DFT results

With MACE-MPA-0 (machine-learned potential), we obtain for CuHg2BSe4 (I-4, #82) a lowest optical phonon at the zone centre (negative if imaginary) of 30.93 cm⁻¹.

Calculations on Hf2NbRh6Zn3 (Immm, #71) with MACE-MPA-0 (machine-learned potential) yield a lowest optical phonon at the zone centre (negative if imaginary) of 66.95 cm⁻¹.